tetragonal CoFe3Mn in I4mm, #107, neutral v(Fe) (next to 4 Co and 4 Fe), pure-element reservoirs, 25-atom supercell by DFT (LDA) (remark: doubtful: it includes the strain energy of another functional's geometry) -> defect formation energy 2.10 eV
Au2Cu3InSn6 in P-3m1, neutral Sn vacancy (site 2 of 3), 36-atom cell, from the pure elements by DFT (r2SCAN) (remark: doubtful) -> defect formation energy 1.01 eV
tetragonal Cu2FePt in P4mm, #99, neutral v(Cu) (next to 8 Cu and 4 Pt), pure-element reservoirs, 32-atom supercell by DFT (r2SCAN) -> defect formation energy 1.18 eV
BaCuBiAs in P4/nmm, neutral Ba vacancy, 32-atom cell, from the pure elements by DFT-PBEsol -> defect formation energy 3.85 eV